First-principles data

Formula & System & Method & Si-C Wiberg bond order (bond to the leaving group) & IAO-derived charge of the silicon center [e] & Leaving C atom charge (IAO) [e] \\
\hline
the second transition state in the aqueous cleavage of the Si-C bond of Si(OH)3-CH2SiH3 (a cluster model of SiC or SiCO) by water (helped by NH3) & 3 further explicit waters, etchant at 1 mol/L, associative path; at this point: Si-C breaks and H transfer & ωB97M-V/SMD//B3LYP-D4 & 0.17 & 1.89 & -1.24 \\
second transition state in the aqueous cleavage of the Si-C bond of Si(OH)3-CH2Si(OH)3 (a cluster model of SiC or SiCO) by OH⁻ & 3 further explicit waters, etchant at 1 mol/L, associative path; at this point: Si-C breaks and H transfer & ωB97M-V/SMD//B3LYP-D4 & 0.18 & 1.88 & -1.29 \\